Simulation summary

Calculations on a neutral missing O atom in K2PdO2 (Immm, No. 71) (oxygen-rich environment) with DFT-r2SCAN yield a formation energy of 3.3 eV. Calculations on Gd2OS2 (Pnma, No. 62) with DFT-HSE06 yield a theoretical least direct gap of 3.01 eV. With r2SCAN+rVV10, we obtain for Sr4Se3 (R-3m, No. 166) a density of 4.06 g/cm³, an energy above competing phases of 45 meV/atom, a cohesive energy of 4.27 eV/atom and a states at Fermi level of 0.20 per eV per atom. Calculations on a dilute Ir solute in AlB2-type yttrium disilicide with DFT-r2SCAN yield a heat of solution of Ir of -3.05 eV, a heat of solution of Ir at saturation of -0.80 eV and a change of volume by one atom of Ir of -1.5 Å³. With DD-r2SCANH with spin-orbit coupling, we obtain for HgBeS2 (I-42d) a theoretical band gap of 2.8 eV. Calculations on an interstitial Cu atom in tetraarsenic pentasulfide (P21/m, No. 11) with r2SCAN+rVV10, against HSE06's band edges yield a defect's donor level, below the conduction-band bottom of 0.58 eV, a defect's acceptor level, above the valence-band top of 1.94 eV and a defect's deepest level, from the nearer band edge of 0.58 eV. Calculations on the (107) facet of BaSr3Sb2O (I4mm, No. 107) with r2SCAN+rVV10 (remark: may be polar) yield a surface energy of 0.8 J/m2. With r2SCAN+U+rVV10, we obtain for LiMg3VO5 (Cm) a density of 3.86 g/cm³ and an energy above competing phases of 15 meV/atom.